DFT results

V₂RuHg in P4/nmm by r²SCAN → ρ 10.70 g cm⁻³, decomposition energy ΔEd (compound minus competing phases) 186 meV/atom, atomization energy per atom 4.12 eV/atom, DOS(EF) 0.60 per eV per atom
SrMg₂N₂ in Pnma, (001) face by r²SCAN → ΔE_ads of undissociated H₂ at the r²SCAN level -0.05 eV
TaNbSi in P-62m by r²SCAN → heat of formation -0.52 eV/atom
Y₃Ni₂Cu₉ in Immm by r²SCAN → mean E_vac for a set of vacancies 1.18 eV
CaYNi₂Ga₂ in P4mm by r²SCAN → volume 19.2 Å³/atom
ScHfO₃(OH) in P2₁/c by HSE06 → computed band-gap energy 5.57 eV
LiPa₃O₈ in I4/mmm by B3LYP → heat of formation -3.81 eV/atom
SrMgHf₂O₆ in P4₂/nmc by r²SCAN → net spin moment 0.00 μB per atom